Q: What does r²SCAN give for rhombohedral Sr2LaRh in No. 160?
A: The heat of formation is -0.32 eV atom⁻¹.

Task: estimate the PET-MAD-S 1.6 (machine-learned potential) result for cubic Sc2RuIr (110) in No. 225 (d_slab = 4.5 Å).
Answer: surface energy σ 2.14 J m⁻²